Compound; Symmetry; System; Theory; Remark; Strain-induced change in total energy [meV per atom]
Ge3Si2C; Cm, No. 8; [001], [010] shear strain component = +3%; PET-OMAD-S (machine-learned potential); doubtful: the cells may differ in a second way, such as a distortion that only some of them made, so their differences needn't come from the stated change; 2.166